First-principles data

| formula | space group | case | method | result |
|---|---|---|---|---|
| ScNiO₃ | No. 62 | magnetic moments reversed on every other (110) plane | r2SCAN meta-GGA | D_calc 5.267 g/cm^3; mean nearest-neighbour distance 1.921 Å |
| Ag₂CdSTe | No. 156 | - | GGA-PBEsol | D_calc 6.847 g/cm^3; mean nearest-neighbour distance 2.635 Å; a 4.332 Å; c-axis length 7.278 Å; avg. 1NN shell distance (Ag site) 2.864 Å |